formula; symmetry; case; theory; result
BeLiVO4; I-4, no. 82; +2.25% biaxial strain in the (100) plane, other dimensions held; optB88-vdW; "total energy per atom referenced to zero strain 4.004 meV per atom; direction-averaged in-plane stress σ_ip (positive for tension) 3.179 GPa"
Mg2Cd3Se5; R-3m, no. 166; +1.8% shear strain between [1-100] and [11-20]; r²SCAN; "total energy per atom referenced to zero strain 0.853 meV per atom; shear stress 0.689 GPa"
RbK5P2; P3m1, no. 156; +0.75% biaxial strain in the (0001) plane; r²SCAN; "total energy per atom referenced to zero strain 0.484 meV per atom; direction-averaged in-plane stress σ_ip (positive for tension) 0.284 GPa"
Ca5Se4Te; I4/m; -1% biaxial strain in the (001) plane; PET-OMAD-S+D3(BJ) (machine-learned potential); "total energy per atom referenced to zero strain 2.292 meV per atom; direction-averaged in-plane stress σ_ip (positive for tension) -1.493 GPa"